First-principles data

Cu2Al3 [P-3m1, no. 164] was studied in DFT (PBE), where its electronic density of states near the Fermi level (within about 0.4 eV) equals 0.288 states/eV per atom.
Within SCAN, ordered W0.25Mo0.75S2 [Pm, no. 6] is found to have an electronic density of states near the Fermi level (within about 0.4 eV) of 0.283 states/eV per atom.
A neutral Si-on-W antisite (SiW) (next to 10 Si) in W2MoGe2Si4 [Cm, no. 8] (27-atom cell, from the pure elements) was studied in DFT (PBE) (remark: doubtful: it includes the strain energy of another functional's geometry), where its E_form equals 4.81 eV.
In the lab, Co3Sn2S2 (R-3m) shows a = 5.361 Å (rhombohedral, 180 K). Within DFT (PBEsol), Co3Sn2S2 [R-3m] is found to have a lattice parameter a of 5.288 Å and a c-axis length of 12.99 Å.